Calculated properties

monoclinic Ta4NbV3C4 (#6) by DFT-r2SCAN => mean distance from the V site to its 3 nearest neighbours 2.065 Å